{"formula": "zinc-blende GaP", "sg": "F-43m, no. 216", "case": "(110) slab, 3.9 Å thick", "xc": "DFT-LDA", "computed smallest direct gap [eV]": 1.949, "experiment": "bulk GaP (sphalerite, F-43m): smallest direct gap = 2.9 eV"}
{"formula": "trigonal InGaSe2 (indium gallium selenide)", "sg": "P3m1, no. 156", "case": "2D sheet, 3-layer slab", "xc": "rev-vdW-DF2", "computed smallest direct gap [eV]": 0.722}
{"formula": "MoSeTe", "sg": "P63mc", "xc": "PBE0@PBE", "computed smallest direct gap [eV]": 2.439}
{"formula": "SnO2 (tin oxide)", "case": "film, in (110) orientation,, ~7 Å thick, outermost Sn replaced by Hf", "xc": "HSEsol", "computed smallest direct gap [eV]": 3.118}
{"formula": "orthorhombic CdZnTe2 (cadmium zinc telluride)", "sg": "Pmn21, no. 31", "xc": "RPBE", "computed smallest direct gap [eV]": 0.971}
{"formula": "CsCl (cesium chloride)", "case": "film, in (110) orientation,, ~8 Å thick, outermost Cs replaced by Tl", "xc": "GGA-PBE", "computed smallest direct gap [eV]": 2.793}
{"formula": "orthorhombic SnGeN2", "sg": "Ima2, no. 46", "case": "(010) slab, 7.7 Å thick", "xc": "HSE06@PBE", "computed smallest direct gap [eV]": 2.513}
{"formula": "monoclinic SnGeTe2", "sg": "Cm, no. 8", "case": "(010) slab, 8.6 Å thick", "xc": "HSE", "computed smallest direct gap [eV]": 0.928}